Calculated properties

LAK on r2SCAN geometries run on amorphous GaZnO_x (Ga/Zn = 1/1), Ga atom (bonded to 5 O; 3.85 Å from the defect) at interstitial H (charge -1; as H on metal; nearest metals Zn at 1.6 Å, Zn at 1.7 Å, Ga at 3.2 Å, Ga at 3.2 Å and Ga at 3.5 Å) (remark: such values missed their lab check; a learned potential made the glass; usually not the lowest form at this charge; includes a lasting rearrangement of the glass) finished: C_Q(⁷¹Ga) = 10.6 MHz
a mean-field microkinetic model on optB88-vdW//rev-vdW-DF2 (worse than guessing on published processes) run on thermal ALD of NiAl on Al/Ni-terminated NiAl(110) from Ni(dmap)2, then Al(N(CH3)2)3, then H2, doses: 10 Pa for 2 s then 100 Pa for 10 s then 100 Pa for 10 s, with 5 s purges, dmap: 1-dimethylamino-2-propoxide (remark: this model missed its lab check; growth from the precursor alone may be false; the model has no sink for the precursor's carbon, so any that stays limits growth; saturation is unsure, as dense layers rebuild the surface; self-limited growth, off the film's composition, with solid Al2O3 favoured) finished: net GPC (Al, 100 °C) = 0.00 atoms/nm², net GPC (Ni, 100 °C) = 1.8 atoms/nm²